Compound & Space group & System & Functional & Remark & Result \\
\hline
tetragonal ruthenium(IV) oxide & P42/mnm, No. 136 & F in an interstitial position, secondary low-lying site, F bonded to 2 Ru and 4 O, O sublattice distorted off its ideal sites, 1.19 Å from the nearest unrelaxed O site & DFT-r2SCAN & run without spin, though r2SCAN would give the crystal moments & QTAIM atomic charge q(F) -0.61 e; F Bader volume 8.5 Å3 \\
clean C54-TiSi2(001) & - & F atom (bonded to C; one of 2 alike) of intact adsorbed CF3, surface concentration Γ = 0.64 nm⁻² & r2SCAN on r2SCAN+rVV10 geometries & the thin slab distorts; the surface is metastable, as it has a lower form & ground-state partial charge on F from Bader analysis -0.68 e; final-state partial charge on F from Bader analysis, including the charge of the core hole 0.02 e; extra electrons in the adsorbate's Bader volumes with the core hole relative to the ground state (overestimate of charge transfer) 0.37; highest minus lowest initial-state F 1s core-level shift (CLS) among like atoms 0.08 eV \\
pristine TiN(100) & - & F atom (bonded to Ti, and to Ti of the surface; one of 4 alike) of intact adsorbed TiF4, surface concentration Γ = 0.86 nm⁻² & r2SCAN on r2SCAN+rVV10 geometries & - & ground-state partial charge on F from Bader analysis -0.75 e; final-state partial charge on F from Bader analysis, including the charge of the core hole -0.03 e; extra electrons in the adsorbate's Bader volumes with the core hole relative to the ground state (overestimate of charge transfer) 0.54 \\
α-cristobalite SiO2(101) with 4.9 single silanols per nm² & - & F atom (in C5HCuF6O2; bonded to C; one of 6 alike) of the adsorbed product of the step O-H* + Cu(hfac)2 → O-Cu(hfac)* + Hhfac, coverage 0.61 per nm² & r2SCAN on r2SCAN+rVV10 geometries & the product may have lower forms & ground-state partial charge on F from Bader analysis -0.65 e; final-state partial charge on F from Bader analysis, including the charge of the core hole 0.08 e; extra electrons in the adsorbate's Bader volumes with the core hole relative to the ground state (overestimate of charge transfer) 0.15; highest minus lowest initial-state F 1s core-level shift (CLS) among like atoms 0.14 eV \\